DFT results

* Cd1 I6 Sn2 (#12), 2D sheet, 1 ML: r2SCAN+D3(BJ) E_vac − E_CBM 3.66 eV
* Li2O (P42/mnm), (001) surface, 18.4 Å film: HSE06 E_vac − E_CBM 1.35 eV
* Be1 S2 Zn1, (112̄0)-oriented slab, slab thickness ca. 7 Å, Miller indices {110} in the underlying cubic lattice, Se substitution at the outermost S positions: TASK E_vac − E_CBM 2.21 eV
* yttrium triiodide, 2D sheet: HSE06 E_vac − E_CBM 3.48 eV
* CaCdI4 (C2/m), sheet, 2 layers: LDA E_vac − E_CBM 4.45 eV
* monoclinic gallium monotelluride, 2D sheet, 1 ML: PBEsol+D3 E_vac − E_CBM 3.55 eV
* ordered FrBr₀.₄I₀.₆ (#12), (110) surface plane, 10.1 Å thick: PBEsol E_vac − E_CBM 1.82 eV
* YScO4 (Cm), (010) surface, 8.9 Å film: r²SCAN E_vac − E_CBM 1.17 eV
* Ga1 In2 Se2 Te1, 2D sheet: LDA (remark: doubtful) E_vac − E_CBM 4.39 eV
* scheelite-type RbO₄I, (001) surface plane, 12.9 Å thick: HSEsol E_vac − E_CBM 4.30 eV
* rubidium bisulfide (#63), (100) surface plane, 12.2 Å thick: BLYP E_vac − E_CBM 1.21 eV
* Ga5PSb4 (Imm2), (100) surface, 4.2 Å film: HLE17 E_vac − E_CBM 4.62 eV
* digallium pentatelluride (#36), 2D sheet, 2-layer: PBEsol+D3 (remark: doubtful) E_vac − E_CBM 3.93 eV
* ordered BiSbS₁.₅Se₁.₅ (#26), 2D sheet, 1 ML: HSE06+D3(BJ) (remark: doubtful) E_vac − E_CBM 4.47 eV
* Bi1 Si1 Te3 (#148), 2D sheet, 2-layer: rVV10 E_vac − E_CBM 4.30 eV
* Ca2 Ni3 O8 (#12), (110) surface plane, 5.0 Å thick: BEEF-vdW E_vac − E_CBM 5.10 eV